Be2B, (111) film, about 11 Å thick, with Sc for the outermost Be; PBEsol; work function Φ: 3.83 eV
ordered Si1.5Ge1.5N4 (space group Pm), neutral Si vacancy (VSi) (site 3 of 3), 28-atom cell; PBE; mean radial displacement of the defect's first coordination shell (positive outward): 0.136 Å; largest displacement of a host atom: 0.222 Å
face-centered cubic Pd(111) surface, 6.7 Å film; RPBE (remark: doubtful: it includes the strain energy of another functional's geometry); γ_surf: 1.10 J/m^2 [expt.: Pd (fcc, Fm-3m): mean surface energy = 2.1 J/m²]
HfZrSnGeO8 (space group Pmmm); r2SCAN (remark: doubtful: it includes the strain energy of another functional's geometry); formation energy: -2.79 eV/atom